{"compound": "AlAs (aluminum arsenide)", "method": "HSE06+D3(BJ)", "calculated minimum direct band gap [eV]": 2.633, "observed": "smallest direct gap = 3.0 eV (300 K)"}
{"compound": "β-Ga2O3", "space_group": "C2/m", "method": "LDA", "calculated minimum direct band gap [eV]": 2.196, "observed": "smallest direct gap = 4.76 eV (β, monoclinic)"}
{"compound": "rhombohedral GaInPAs", "space_group": "R3m", "method": "GLLB-SC", "calculated minimum direct band gap [eV]": 0.609}
{"compound": "Na2Te", "space_group": "Fm-3m", "method": "r2SCAN", "calculated minimum direct band gap [eV]": 2.874}